* RbNdSe2 (space group R-3m): HSE06 (remark: 4f levels left out) computed least direct gap 3.26 eV, computed band gap with spin-orbit coupling 2.50 eV
* Ag<sub>2</sub>ZnGeTe<sub>4</sub> (space group I-4), temperature: 300: Boltzmann equation in PET-MAD, on a structure that the potential relaxed and DFT didn't mean lattice thermal conductivity at 300 K by the Boltzmann equation in a learned potential 1.82 W/(m K), lattice thermal conductivity in its best direction at 300 K by the Boltzmann equation in a learned potential 1.89 W/(m K), lattice thermal conductivity in its worst direction at 300 K by the Boltzmann equation in a learned potential 1.79 W/(m K), ratio of the best direction's lattice thermal conductivity to the worst's at 300 K by the Boltzmann equation in a learned potential 1.05, mean lattice thermal conductivity with one isotope of each element at 300 K by the Boltzmann equation in a learned potential 1.84 W/(m K), mean width of the phonons, as a share of their frequency, at 300 K by the Boltzmann equation in a learned potential 2.84 %
* FeCo5Ga2 (space group I4/mmm): r2SCAN formation energy -0.13 eV per atom
* orthorhombic FeB<sub>4</sub>: r2SCAN (remark: the magnetic order is undecided) largest atomic moment 0.13 μB, magnetisation 0.06 T, size of the spin polarisation at Fermi level 58 %, lead of parallel spins over the best other order 2 meV per magnetic atom
* Hg<sub>8</sub>Cd<sub>7</sub>PtTe<sub>8</sub>Se<sub>8</sub> (space group P1): r2SCAN+rVV10 formation energy -0.33 eV per atom
* Bi<sub>4</sub>CdSe<sub>7</sub> (space group P-3m1): r2SCAN+rVV10 formation energy -0.48 eV per atom
* AgTa2Te4 (space group Pm), (001) surface, slab: large: the study of adsorption in HSE06+D4 (starting from r2SCAN+rVV10's structures) adsorption energy of CO by HSE06+D4 -0.58 eV
* HfAsS (space group Immm): r2SCAN+rVV10 shear modulus 78 GPa, Young's modulus 192 GPa
* MgP4 (space group P21/c): r2SCAN+rVV10 magnetic moment 0.00 μB per atom
* SrAgP (space group P6<sub>3</sub>/mmc), (10-11) facet: r2SCAN surface energy 0.85 J/m²
* NbMoC (space group Fdd2): r2SCAN computed band gap 0.00 eV
* Zn5Te4Se (space group P3m1), P on Se's site: the study of a defect (r2SCAN+rVV10, against HSE06's band edges) defect's formation energy in mid-gap, under the growth that favours it 0.11 eV